{"formula": "amorphous InGaZnO4 of low density (4.75 g/cm³)", "case": "Ga atom (neighbours O at 1.83, 1.84, 1.85 and 1.87 Å; nearest metal Ga at 3.18 Å), defect-free, quenched sample 5", "xc": "r²SCAN", "remark": "not checked against measurements; a learned potential made the glass", "initial-state Ga 1s core-level shift (CLS) from the mean Ga binding energy in the defect-free film [eV]": -0.06}
{"formula": "the gas-phase reaction H2O + Si(OH)3(Si(OH)3) → SiH(OH)3 + Si(OH)4", "case": "second reactant: a molecular model of an oxygen vacancy, which is an Si-Si bond; surface modeled: silica", "xc": "transition-state theory with Eckart tunneling on PW6B95-D3(BJ)//ωB97X-D3(BJ)", "remark": "not checked against measurements", "log10(k∞/cm³ molecule⁻¹ s⁻¹) at 100 °C": -31.6, "log10(k∞/cm³ molecule⁻¹ s⁻¹) at 200 °C": -27.9, "log10(k∞/cm³ molecule⁻¹ s⁻¹) at 300 °C": -25.5, "log10(k∞/cm³ molecule⁻¹ s⁻¹) at 400 °C": -23.8}
{"formula": "Si–O bond cleavage in SiF₃-OAs(OH)₂ (a cluster model of As-doped oxide) by HF₂⁻ in aqueous solution", "case": "3 extra explicit H2O, [etchant] = 1 M, associative pathway", "xc": "ωB97M-V/SMD//B3LYP-D4", "remark": "this method missed its lab check", "ΔE_elec of the product complex vs. separated reactants [kJ/mol]": -135.9}
{"formula": "amorphous mixed oxide of indium, gallium and zinc in the atomic proportions 1:3:6", "case": "21 Ga atoms, undefected host, quenched structure no. 2", "xc": "r²SCAN", "remark": "not checked against measurements; a learned potential made the glass", "SD over atoms of the Ga 1s chemical shift (initial state) [eV]": 0.25, "initial-state min(EB) − ⟨EB⟩ for Ga 1s [eV]": -0.46, "max. initial-state Ga 1s BE shift (vs. the mean of these Ga atoms) [eV]": 0.51}
{"formula": "gas-phase dissociative electron attachment e⁻ + AsH(iPr) → AsH⁻ + iPr", "xc": "ωB97M-V//ωB97X-D3(BJ)", "remark": "not checked against measurements", "minimum energy thermochemically required for the reaction at 0 K [eV]": 1.24}
{"formula": "bare Si(001) slab with the (2×1) reconstruction", "case": "band of the twist of SiH2 bonded to C and Ge (mixed with the rock of CH3 bonded to Si; one mode per cell) at the reacting site after the step SiH3CH3(g) → SiH2CH3* + H* (at the two atoms of one dimer (bare Si and bare Ge)), slab model with a cell area of 2.4 nm²", "xc": "GGA-PBEsol", "remark": "not checked against measurements; the product may have lower forms; rough, from few k-points", "IR band intensity per simulation cell (sum over both field directions parallel to the surface) [km/mol]": 60}
{"formula": "wz-Al₀.₆₇Sc₀.₃₃N with a cation-site B concentration of 16.7%", "case": "(0001) film, -3% biaxial strain, Al₂₄Sc₁₆B₈N₄₈ SQS cell, homogeneous polarization switching via the h-BN-like structure", "xc": "GGA-PBEsol", "remark": "not checked against measurements", "barrier height for polarization switching [meV per formula unit]": 270.5, "energy of the switched state relative to the initial state, with the dopant sites unchanged [meV per formula unit]": 15.4}
{"formula": "reaction Ru(EtCp)2(g) + [Al(CH3)2Cl]2(g) → RuAl(s) + Al(CH3)Cl2(g) + 2.12 cyclo[C(CHCH3)CHCHCHCH](g) + 7/10 H2(g) + 2.16 CH4(g)", "xc": "r2SCAN+rVV10//rev-vdW-DF2", "remark": "this method missed its lab check, putting depositions too far uphill", "electronic contribution to the reaction energy [eV]": 2.00, "ΔG_rxn (200 °C, each gas at 1 bar) [eV]": -1.06, "ΔG_rxn (300 °C, each gas at 1 bar) [eV]": -1.63, "ΔG_rxn (400 °C, each gas at 1 bar) [eV]": -2.20}
{"formula": "gas-phase ion-pair formation e⁻ + Y(tBu)Cl2 → YCl2⁻ + tBu⁺ + e⁻", "xc": "r2SCAN-D4//ωB97X-D3(BJ)", "remark": "not checked against measurements", "minimum energy thermochemically required for the reaction at 0 K [eV]": 7.91}
{"formula": "a free-standing (101) film of 8 cation layers cut from polar orthorhombic (Pca21) HfO2", "case": "polar axis c, 1×2 cell, with 1 × (O²⁻ added on the positive face and O²⁻ taken off on the negative face) per 73 Å² cell", "xc": "r2SCAN+rVV10", "remark": "not checked against measurements", "effective coordination number in cation layer 7, counted from the positively polarized surface": 6.3, "effective coordination number in cation layer 8, counted from the positively polarized surface": 5.0}
{"formula": "gas-phase dissociative ionization e⁻ + MgCl(OEt) → MgCl⁺ + OEt + 2 e⁻", "xc": "CCSD(T)//ωB97X-D3(BJ)", "remark": "not checked against measurements; a structure keeps a stray imaginary mode", "minimum energy thermochemically required for the reaction at 0 K [eV]": 11.86}
{"formula": "YF3(010)", "case": "reaction Y* + 3 F* + 3 Hacac(g) → Y vacancy + Y(acac)3(g) + 3 HF(g) at a top Y atom (originally bonded to 8 F), 1.66 nm² cell", "xc": "HSE06-D3(BJ)//r2SCAN+rVV10", "remark": "r2SCAN+rVV10 missed its lab check on which materials etch", "overall reaction energy per removed atom [eV]": 4.52}
{"formula": "dissociative (e,2e) reaction of gas-phase GeFBr₂ leading to neutral GeFBr and the Br⁺ ion", "xc": "B2GP-PLYP-D3(BJ)//ωB97X-D3(BJ)", "remark": "not checked against measurements", "minimum energy thermochemically required for the reaction at 0 K [eV]": 13.00}
{"formula": "reaction of GeH₃-OH with H₃PO₄ in water that breaks the Ge-O bond", "case": "associative alternative to the lowest reaction path identified, at 1 M etchant with 3 more explicit waters", "xc": "r2SCAN-D4/SMD//B3LYP-D4", "remark": "this method missed its lab check; rough, as a constrained structure stands in for a saddle; a structure keeps a stray imaginary mode", "Δ‡G at 25 °C (greatest increase from the reactants or any preceding local minimum) [kJ/mol]": 44.3}
{"formula": "Pca21-phase ZrO₂ in which Ce fills adjacent cation planes normal to b in turn, on 6.25% of the cation sites", "case": "mechanically free, Zr₃₀Ce₂O₆₄ cell, homogeneous polarization reversal along the pathway through the tetragonal polymorph", "xc": "r2SCAN+rVV10", "VTS per cation [Å³]": 34.42, "calculated band gap (at the transition state) [eV]": 2.63}
{"formula": "F⁻-induced Hf–O bond scission in the HfO₂ model cluster Hf(OH)₃-OHf(OH)₃ in water", "case": "no further explicit waters, etchant at 1 mol/L, a path on which the metal first binds the new group", "xc": "ωB97M-V/SMD//B3LYP-D4", "remark": "this method missed its lab check; the metal has fewer neighbors than in many solids, so may react far more easily than its film; the metal may hold too few waters; with so few waters the separated reactants lie too high, so the etchant seems too reactive; ωB97M-V's barriers on metals are below measured ones; forms with a further bridge, which can be much lower, were left out", "Δ‡G at 25 °C (greatest increase from the reactants or any preceding local minimum) [kJ/mol]": 113.6, "log10 of the Eyring rate constant per bond (s⁻¹) at 25 °C and 1 M etchant": -7.1}
{"formula": "amorphous In-Ga oxide (In:Ga = 2:1)", "case": "O atom (bonded to 2 In and 2 Ga at 1.83 to 2.50 Å), defect-free, quenched sample 2", "xc": "r2SCAN with semicore states", "remark": "such values missed their lab check; a learned potential made the glass", "¹⁷O quadrupole coupling constant (C_Q) [MHz]": -3.13}
{"formula": "methylated amorphous SiO2 (a model of SiOCH), with 2.8 Si-CH3 and 1.4 OH per nm²", "case": "reaction O-H* + Ta(NMe2)5 → O-Ta(NMe2)4* + HNMe2 (Ta(NMe2)5 = pentakis(dimethylamido)tantalum) at a full inhibitor layer of acetic acid (bound by AcOH + OH* → C2H3O2* + H2O; 0.7 per nm²), 1.45 nm² cell, gas at 10 Pa", "xc": "transition-state theory on HSE06-D3(BJ)//r2SCAN+rVV10", "remark": "not checked against measurements; one patch of a glass that a learned potential made; the slab may have a lower form; with estimated vibrations", "log10 of the site-normalised net rate (s⁻¹) at 150 °C, parallel reactions not considered": -4.4, "log10 of the site-normalised net rate (s⁻¹) at 250 °C, parallel reactions not considered": -4.0, "log10 of the site-normalised net rate (s⁻¹) at 350 °C, parallel reactions not considered": -3.6}
{"formula": "the reaction SiHF2* → SiF2* + H* on Ir(211)", "xc": "rev-vdW-DF2", "remark": "not checked against measurements", "reaction energy at infinite separation of the adsorbed species [eV]": -1.35}
{"formula": "V–Cs pair (neutral atoms, isolated)", "case": "lowest-energy state found, with respect to the isolated atoms", "xc": "scalar-relativistic r2SCAN", "remark": "not checked against measurements; r2SCAN's free V atom has a configuration that isn't the lowest in CCSD(T)", "V(r = 1 Å) [eV]": 177.1, "V(r = 1.1 Å) [eV]": 116.5, "V(r = 1.2 Å) [eV]": 78.48, "V(r = 1.3 Å) [eV]": 53.34, "V(r = 1.4 Å) [eV]": 35.99, "V(r = 1.5 Å) [eV]": 24.35}
{"formula": "hydroxyl-terminated monoclinic-phase ZrO₂(-111) carrying 4.5 bridging OH groups per nm², after 4.5 OH groups per nm² were each replaced by one Br", "case": "reaction OH(surface) + 1/2 Br2(g) → Br(surface) + 1/2 O2(g) + 1/2 H2(g), in-plane supercell area: 1.33 nm2", "xc": "RPBE//r2SCAN+rVV10", "remark": "not checked against measurements", "mean energy change of the reaction on going from zero to this coverage [eV]": 1.65}
{"formula": "an O dangling bond (backed by two Al) near the interface of amorphous Al2O3 on monolayer MoS2", "case": "1.2 Å into the amorphous Al2O3 from interface 1, Fermi level at the VBM of monolayer MoS2, against H2 molecules", "xc": "HSE06+D3(BJ)", "remark": "one site in one model; not checked against measurements", "defect formation energy at charge 0, measured from the H-passivated configuration of the site [eV]": 3.27, "defect formation energy at charge -1, measured from the H-passivated configuration of the site [eV]": 3.58}
{"formula": "an O vacancy holding one H in amorphous Ga-Zn oxide (Ga:Zn = 1:5)", "case": "mean over 5 sites with 4 Zn around the site, Fermi level at the conduction band minimum, against ½O2 and ½H2", "xc": "HSE", "remark": "a learned potential made the glass; not checked against measurements; some of its traps are shallow in r2SCAN, and may ionise in a larger cell", "E_f (q = -1) [eV]": 4.15}
{"formula": "CH₃NCCH₂ on Si-terminated RhSi(011) (MnP prototype, axes b < a < c)", "xc": "detailed balance with unit sticking on rev-vdW-DF2", "remark": "this method missed its lab check on binding energies", "log₁₀ of the desorption rate coefficient in s⁻¹ at 200 °C": -4.3, "log₁₀ of the desorption rate coefficient in s⁻¹ at 300 °C": -0.3, "log₁₀ of the desorption rate coefficient in s⁻¹ at 400 °C": 2.5}